Computed values

shorted MIM capacitor with a wurtzite Al0.67Sc0.33N(0001) dielectric and Mo(110) electrodes, 8 cation planes thick, ordered alloy with zigzag chains of the rarer cation, bcc Mo strained to fit the film, single domain, with Y in place of all the outermost cations at its top interface, polarized away from the top interface / TASK on r2SCAN+rVV10 geometries (remark: not checked against measurements; carriers spilled into the film in r2SCAN+rVV10, so barriers and fields reflect a pinned band edge, not the interface) / Δ(E_CBM − EF) at the top interface relative to the stoichiometric termination: -1.77 eV
a shorted capacitor of polar (Pca21) HfO2 (001) between Mo(110) electrodes, 8 cation planes thick, bcc Mo strained to fit the film, abrupt single-domain model, polarization counted from cubic fluorite, with 1/2 O added for each outermost cation at its top interface, polarized away from the top interface / LDA on r2SCAN+rVV10 geometries (remark: not checked against measurements) / Δ(E_CBM − EF) at the top interface relative to the stoichiometric termination: -0.17 eV
a shorted capacitor of polar (Pca21) Hf0.5Zr0.5O2 (001) between Mo(110) electrodes, 8 cation planes thick, ordered alloy, bcc Mo strained to fit the film, abrupt single-domain model, polarization counted from cubic fluorite, with Ta in place of all the outermost cations and 1/2 O added for each outermost cation at its top interface, polarized away from the top interface / PBEsol on r2SCAN+rVV10 geometries (remark: not checked against measurements) / Δ(E_CBM − EF) at the top interface relative to the stoichiometric termination: 0.51 eV
short-circuited Ru(0001)/Hf0.5Zr0.5O2(111)/Ru(0001) capacitor with a polar Pca2_1 film, 6 cation planes thick, ordered alloy, hcp Ru strained to fit the film, abrupt single-domain model, polarization counted from cubic fluorite, with Sc in place of all the outermost cations and 1/2 O removed for each outermost cation at its top interface, polarized away from the top interface / r2SCAN+rVV10 (remark: not checked against measurements) / Δ(E_CBM − EF) at the top interface relative to the stoichiometric termination: 0.36 eV
Pt(111)/Pca2_1-Hf0.5Zr0.5O2(111)/Pt(111) junction in short circuit, 6 cation planes thick, ordered alloy, fcc Pt strained to fit the film, abrupt single-domain model, polarization counted from cubic fluorite, with 1/2 O added for each outermost cation at its top interface, polarized toward the top interface / TASK on r2SCAN+rVV10 geometries (remark: not checked against measurements; an electrode reconstructed; the film became distorted at an interface; an electrode reconstructed in the reference capacitor) / Δ(E_CBM − EF) at the top interface relative to the stoichiometric termination: 1.34 eV
TiN/o-ZrO2/TiN stack in short circuit ((001)-oriented Pca2_1 film, Ti-terminated (111) electrodes), 8 cation planes thick, rock-salt TiN strained to fit the film, abrupt single-domain model, polarization counted from cubic fluorite, with 1/2 O added for each outermost cation at its top interface, polarized away from the top interface / PBEsol on r2SCAN+rVV10 geometries (remark: not checked against measurements; a band edge is near the Fermi level in r2SCAN+rVV10, so carriers may spill into the film; electrons in the film probably pin an interface's barrier; a band edge is near the Fermi level in r2SCAN+rVV10, so carriers may spill into the film in the reference capacitor; electrons in the film probably pin an interface's barrier in the reference capacitor) / Δ(E_CBM − EF) at the top interface relative to the stoichiometric termination: -0.22 eV